DFT results

HSE06 run on 4H-SiC [P63mc], N on C's site next to interstitial N, 4H polytype, charge +1, spin 1/2, on the quasi-cubic site of C, about Cs symmetry, nucleus: C with 1 N at 1.38 Å and 2 Si at 1.80 Å, with the most spin finished: A(¹³C) principal value (smallest in magnitude) = -0.13 MHz, ¹³C hyperfine tensor eigenvalue with the second-largest absolute value = 2.22 MHz, A(¹³C) principal value (largest in magnitude) = 192 MHz, core-polarization contribution to the ¹³C isotropic hyperfine coupling constant = -73.6 MHz